PBE predicts that ordered HgSe0.5Te0.5 in P3m1, No. 156 (remark: without LO-TO splitting) has a highest phonon wavenumber at q = 0 (without LO–TO splitting) of 148 cm^-1.